Computed values

| crystal | system | theory | remark | quadrupole coupling C_Q of ¹⁷O [MHz] |
|---|---|---|---|---|
| a-InGaZnO4 at a low density of 5.24 g/cm³ | O atom (bonded to 2 In, 1 Ga and 1 Zn; 2.85 Å from the defect) at an O vacancy holding one H (charge +1; as H on metal; the missing O was bonded to 2 Ga and 1 Zn; nearest metals Ga at 1.8 Å, Ga at 2.1 Å, Zn at 2.7 Å, In at 3.6 Å and In at 3.9 Å) | LAK on r2SCAN geometries | such values missed their lab check; a learned potential made the glass | 2.23 |